Calculations on a free-standing (011) film of 7 cation layers cut from polar orthorhombic (Pca21) ZrO2 (polar axis c, bare) with r2SCAN+rVV10 (remark: not checked against measurements; it may have no barrier to the lower form; only metastable) yield a cation layer 1 effective coordination number (layers numbered from the +P face) of 5.3, a cation layer 2 effective coordination number (layers numbered from the +P face) of 6.7, a cation layer 3 effective coordination number (layers numbered from the +P face) of 6.2, a cation layer 4 effective coordination number (layers numbered from the +P face) of 6.4, a cation layer 5 effective coordination number (layers numbered from the +P face) of 6.5 and a cation layer 6 effective coordination number (layers numbered from the +P face) of 6.2.
Calculations on the gas-phase reaction GaCl2(OSiH3) → GaCl2 + OSiH3 with ωB97M-V//PBE0-D3(BJ) (remark: not checked against measurements) yield a bond-breaking enthalpy at 298 K of 421.8 kJ/mol, a reaction free energy at 298 K and 1 bar of 374 kJ/mol, a reaction free energy at 500 K and 1 bar of 338 kJ/mol and a reaction free energy at 700 K and 1 bar of 303 kJ/mol.
With HSE06-D3(BJ)//r2SCAN+rVV10, we obtain for the reaction Mo(cht)(CO)3 → Mo(cht)(CO)2* + CO (Mo(cht)(CO)3 = tricarbonyl(cycloheptatriene)molybdenum) on a-SiO2 with an OH site density of 4.1 sites/nm² (cell footprint 1.45 nm²) (remark: r2SCAN+rVV10 missed its lab check on barriers; one patch of a glass that a learned potential made; the slab has a lower form) a ΔE‡ (from the adsorbed state) of 1.84 eV and an apparent activation energy relative to the separated reactants of 0.57 eV.
With r2SCAN-D4/SMD//B3LYP-D4, we obtain for the process HF + Si(NH2)3(N(SiH3)2) → SiF(NH2)3 + SiH3(NHSiH3) in the aqueous phase (in pure water, 1 M undissociated molecules, continuum solvation only) (remark: checked against only a few measurements; the continuum hydrates HF too weakly) a G(products) − G(reactants) at 25 °C of -90.2 kJ/mol.
With r2SCAN+rVV10, we obtain for the band of the twist of NH2 bonded to two Si (mixed with the Mo-N stretch of N bonded to Mo and Si; the higher in wavenumber of 2 such; one mode per cell) at the reacting site after the step N-MoF5* + NH3 → N-MoF4(NH2)* + HF (earlier: MoF6 binds at N-H and loses F as HF; one surface proton had also moved) on β-Si3N4(0001) with 6.0 NH2 and 6.0 NH per nm² (1.5 nm² cell) (remark: such values missed their lab check in r2SCAN+rVV10; the product may have lower forms) an ω_harm of 1127 cm⁻¹.
With optB88-vdW//rev-vdW-DF2, we obtain for CH3N(CH2)CHC(CH2)O on the (111) surface of copper (remark: the same calculation in rev-vdW-DF2 missed its lab check) a formation energy ΔE_f with respect to gaseous CH4, H2O, NH3 and H2 of 6.08 eV.
With HSE06 on r2SCAN geometries, we obtain for an O atom (bonded to 4 Zn; 2.96 Å from the defect) at an O vacancy holding two H (charge 0; as two H on metals; the missing O was bonded to 1 In and 3 Zn; nearest metals Zn at 2.0 Å, Zn at 2.1 Å, In at 2.4 Å, Zn at 2.6 Å and Zn at 2.6 Å) in amorphous In-Zn oxide (In:Zn = 1:5) (remark: such values missed their lab check; a learned potential made the glass) a ¹⁷O quadrupolar coupling constant C_Q of 2.33 MHz.
Calculations on the etch step *MoBr + *Br → MoBr2(g) (the Mo is an adatom, and takes Br from the terrace) on Mo(110) with a terrace Br coverage of 3.6 nm⁻² (simulation cell with a 1.12 nm² cross-section parallel to the surface) with rev-vdW-DF2//r2SCAN+rVV10 (remark: not checked against measurements) yield an activation energy of 0.22 eV and a backward barrier from the adsorbed product state of 0.26 eV.
With r2SCAN meta-GGA, we obtain for an O atom (bonded to 3 In and 1 Zn; 3.88 Å from the defect) at an O vacancy (charge 0; the missing O was bonded to 2 In and 2 Zn; nearest metals Zn at 1.5 Å, In at 1.9 Å, In at 2.4 Å, Zn at 2.6 Å and Zn at 3.0 Å) in In-Zn-O in the amorphous phase (In:Zn at. ratio 1:3) (remark: such values missed their lab check; a learned potential made the glass; it may ionize in a larger cell; includes a lasting rearrangement of the glass) a ¹⁷O quadrupolar coupling constant C_Q of 1.83 MHz and an electric field gradient asymmetry parameter of 0.69.
With ωB97X-D3(BJ), we obtain for gaseous Mo(PhEt)⁻ (doublet, anion of: (ethylbenzene)molybdenum) a smallest molybdenum–carbon internuclear separation (central atom to ligand) of 2.164 angstrom and a longest centre–ligand distance r_max(Mo–C) of 2.179 angstrom.
Calculations on an O atom (bonded to 3 Ga; 2.87 Å from the defect) at an O vacancy holding one H (charge +1; as H on metal; the missing O was bonded to 3 Ga; nearest metals Ga at 1.8 Å, Ga at 1.9 Å, Ga at 2.4 Å, Ga at 3.3 Å and Ga at 3.6 Å) in a-Ga2O3 with LAK on r2SCAN geometries (remark: such values missed their lab check; a learned potential made the glass) yield a ¹⁷O quadrupolar coupling constant C_Q of 4.98 MHz.
With LAK on r2SCAN geometries, we obtain for an O atom (neighbours Ga at 1.85 Å (which has 3 O), Ga at 1.89 Å (4 O), In at 2.24 Å (4 O); 2.6 Å from the defect) at an O vacancy holding one H (charge 0; as H on metal; the missing O was bonded to 2 In, 1 Ga and 1 Zn; nearest metals In at 2.0 Å, In at 2.1 Å, In at 2.5 Å, Zn at 2.6 Å and Ga at 3.2 Å) in In-Ga-Zn oxide (amorphous, 3:1:1 metal atomic ratio) (remark: a learned potential made the glass; this form is never the stable one in HSE06) a s contribution to the local spin moment in the PAW sphere of 0.006 electrons and a p spin population ρ_p inside the atom's PAW sphere of 0.047 electrons.
Calculations on single Mn atom on Se-deficient freestanding monolayer InSe, one Se atom removed from the top surface with r2SCAN+rVV10 (remark: not checked against measurements; leaving the opening costs more) yield an out-of-plane migration barrier through the layer, starting at the deepest site of 1.64 eV.
With r2SCAN meta-GGA, we obtain for WSi2 (I4/mmm) (remark: not checked against measurements) an area-normalized bulk ballistic conductance G_bal/A along [010] at room temperature of 0.129 ×10¹⁵ S/m².
With r2SCAN+rVV10, we obtain for the band of the rock of CH3 bonded to N (mixed with the rock of CH3 bonded to C; the lower in wavenumber of 2 such; 4 modes per cell) at the reacting site after the step O-H* + Hf(NEtMe)4 → O-Hf(NEtMe)3* + HNEtMe on OH/H-terminated Si(100)-(2×1) (one of each per dimer, all OH on the same side of the dimer row) (cell covering 1.2 square nanometres) (remark: the product may have lower forms) an intensity-weighted average harmonic wavenumber of 1131 cm⁻¹ and a harmonic wavenumber after deuteration (H → D) of 888 cm⁻¹.
Calculations on an O atom (bonded to 3 In; to 4 In without the defect; 2.43 Å from the defect) at an O vacancy (charge +2; the missing O was bonded to 3 In; nearest metals In at 2.2 Å, In at 2.2 Å, In at 2.8 Å, In at 3.3 Å and In at 3.6 Å) in In-Zn-O in the amorphous phase (In:Zn at. ratio 2:1) with LAK on r2SCAN geometries (remark: such values missed their lab check; a learned potential made the glass; includes a lasting rearrangement of the glass; the sign means little, as η is near 1) yield a ¹⁷O quadrupolar coupling constant C_Q of -4.56 MHz.
With a collision-limit estimate on PBE0-D3(BJ), we obtain for the gas-phase reaction Zr(NMe2)3(OtBu) → Zr(NMe2)2(OtBu) + NMe2 (remark: not checked against measurements) a log10 k_∞ (s⁻¹), upper bound, 200 °C of -18.6, a log10 k_∞ (s⁻¹), upper bound, 300 °C of -11.9 and a log10 k_∞ (s⁻¹), upper bound, 400 °C of -7.1.
Calculations on a free pair of neutral oxygen and calcium atoms (classical trajectories on the repulsive branch of the lowest potential curve found, at the stated c.m. energy) with scalar-relativistic MP2 (remark: not checked against measurements; less sure, as one determinant describes the pair poorly) yield a diffusion cross section at 100 eV of 2.07 Å², a diffusion cross section at 300 eV of 1.22 Å², a diffusion cross section at 1000 eV of 0.560 Å² and a diffusion cross section at 3000 eV of 0.223 Å².
Calculations on AlH3(N(CH3)3) adsorbed on Al/Ni-terminated NiAl(110) precovered with 1.2 acac per nm² (1.64 nm² cell, acac: acetylacetonate) with optB88-vdW//rev-vdW-DF2 (remark: the same calculation in rev-vdW-DF2 missed its lab check on clean surfaces) yield an adsorption energy E_ads (negative = bound) of -1.85 eV.
With transition-state theory on rev-vdW-DF2//r2SCAN+rVV10, we obtain for the reaction N-H* + Ru(dmbd)(CO)3 → N-Ru(CO)3(dmbd·H)* (Ru(dmbd)(CO)3 = tricarbonyl(2,3-dimethylbutadiene)ruthenium) on AlN(0001) with 75% of the surface Al atoms bearing NH2 and 25% bearing NH3 (at a gas pressure of 10 Pa, in a 1.00 nm² simulation cell) (remark: this method missed its lab check on sticking probabilities; includes a surface proton's move; the polar slab has an unscreened field; the product can fall back, so it assumes a further step that takes 1 s; with estimated vibrations) a log10(r_net / s⁻¹) per site at 150 °C, competing reactions neglected of -35.8, a log10(r_net / s⁻¹) per site at 250 °C, competing reactions neglected of -31.4, a log10(r_net / s⁻¹) per site at 350 °C, competing reactions neglected of -28.4 and a log10(r_net / s⁻¹) per site at 450 °C, competing reactions neglected of -26.3.
With PBEsol on HSE06 geometries, we obtain for an O vacancy (charge 0; 0.3 Å into the amorphous HfO2 from the interface; nearest its centre are Si at 1.4 Å, Hf at 2.0 Å and O at 2.5 Å) in a stack of amorphous SiO2 with an amorphous HfO2 overlayer (remark: atoms' shifts narrowly missed their lab check; one small model of the interface) an initial-state O 1s BE shift due to the defect for the atom with the lower of 2 distinct values 3.4 Å from its center of -0.04 eV, a change in O 1s binding energy on introducing the defect (initial-state model, single atom, higher in value of 2 kinds of site 3.4 Å from the defect centre) of 0.03 eV, a change in initial-state Hf 4f binding energy caused by the defect at one atom 3.5 Å from its centre of -0.10 eV, a change in initial-state O 1s binding energy caused by the defect at one atom 3.6 Å from its centre of -0.17 eV and a change in initial-state Si 2p binding energy caused by the defect at one atom 3.7 Å from its centre of -0.22 eV.
With r2SCAN+rVV10, we obtain for a polar o-phase (Pca21) HfO2 (001) film with 6 layers of metal ions and vacuum on both sides (polar direction [001], 1×2 periodicity, OH⁻/H⁺ adsorbed on the positive/negative surface, 3 of each ion per 52 Å² cell) (remark: not checked against measurements; includes the effect of the field from its faces' net charge; rough, as the bare film leaves this phase) a H2O uptake energy of the bare film, normalised to the number of charge pairs placed on its faces (negative if favourable) of -1.822 eV.
With HSE06-D3(BJ)//r2SCAN+rVV10, we obtain for the reaction In* + 3 F* + 2 pyridine(g) → In vacancy + InF3(py)2(g) (py = pyridine) at a top In atom (originally bonded to 6 F) on InF3 (01-12) surface (simulation cell with a 1.17 nm² cross-section parallel to the surface) (remark: not checked against measurements) an energy of the overall reaction per atom removed of 2.17 eV.
With optB88-vdW//rev-vdW-DF2, we obtain for adsorbed AlH2(N(CH3)3) on Co(0001) (remark: the same calculation in rev-vdW-DF2 missed its lab check) a formation energy relative to Al(s), CH4(g), NH3(g) and H2(g) of 0.03 eV.
Calculations on Cr3Si-type Mo3Sn (r²SCAN geometry) with LAK + Boltzmann transport with a constant mean free path (remark: the same calculation in r2SCAN missed its lab check; the mean Hall coefficient's sign depends on the scattering that is assumed) yield an ordinary low-field Hall coefficient R_H at 295 K (negative for electrons) of -0.104 ×10⁻¹⁰ m³/C.
Calculations on a C atom (bonded to H and 2 C; one of 5 alike) of intact adsorbed aniline on (111)-oriented CoSi2 with a bare surface ending in the atomic planes Si, Co, Si (θ = 0.91 nm⁻²) with r2SCAN+rVV10 yield a d_C-H of 1.08 angstrom, a C–C bond length of 1.39 angstrom and a vertical position with respect to the top non-H surface atom prior to adsorption of 3.6 angstrom.
With B2GP-PLYP-D3(BJ)//ωB97X-D3(BJ), we obtain for GeBr2I2 → GeBrI2 + Br (gas phase) (remark: not checked against measurements) a D_0 of 2.97 eV.
Calculations on antipolar orthorhombic (Pbca) HfO2 with Ca on 3.12% of the cation sites and compensating vacancies on 1.56% of the O sites (clamped to the polar phase's (001) plane at 0% biaxial strain, in its own lowest orientation, one quasi-random Hf31CaO63 cell) with HSE06 on r2SCAN+rVV10 geometries (remark: not checked against measurements) yield an energy relative to the polar orthorhombic Pca2_1 film of -13.0 meV per formula unit.
With transition-state theory on r2SCAN+rVV10 (no better than guessing on published processes), we obtain for the initial uptake of tetrakis(dimethylamido)hafnium after the inhibitor N,N-dimethylaniline (100 Pa; a full layer wherever it stays) on bare Ru(0001) versus amorphous HfO2 with 6.7 OH per nm² (precursor at 10 Pa) (remark: this method missed its lab check on sticking probabilities; first steps on ideal surfaces, not a film's selectivity; one patch of a glass that a learned potential made; this approach missed its lab check on selectivity; uptake on Ru(0001) may be too high) a decadic logarithm of the uptake rate ratio r(Ru(0001))/r(HfO2) at 150 °C of -15.6, a decadic logarithm of the uptake rate ratio r(Ru(0001))/r(HfO2) at 250 °C of -14.6 and a decadic logarithm of the uptake rate ratio r(Ru(0001))/r(HfO2) at 350 °C of -13.9.
With DLPNO-CCSD(T)/CBS//B3LYP-D4 plus ωB97M-V/SMD solvation, we obtain for Si-H bond oxidation by HO2⁻ in water (Si cluster model Si(SiH3)3-H) (stepwise oxidative pathway, 1 M etchant, 3 added explicit waters) (remark: this method missed its lab check; the change with temperature is unreliable) a log10 of the per-bond transition state theory rate in s⁻¹ at 80 °C in 1 M etchant of 0.0.
With PBEsol + Landauer transport, we obtain for the hcp Ru (10-11)[1-210] symmetrical tilt grain boundary containing Cl (sitting substitutionally on Ru positions, solute excess counted as 2.53 solute atoms per nm²) (remark: the same calculation in r2SCAN missed its lab check on pure metals' clean boundaries; may not be converged) a Δγ_GB (specific resistance change from the clean GB) of 0.279 fΩ m², a specific resistance of 0.562 fΩ m², a mean electron reflection probability of 47.6 % and an area-normalised Landauer conductance, G/A of 0.8466 ×10¹⁵ S/m².
With PW6B95-D3(BJ)//ωB97X-D3(BJ), we obtain for the gas-phase oxidative addition of Si2H6 to Ru(CO)3 to form Ru(SiH3)2(CO)3 (remark: the same calculation in ωB97M-V missed its lab check on transition metals' reaction enthalpies) a ΔH_r(T = 298 K) of -195.0 kJ/mol.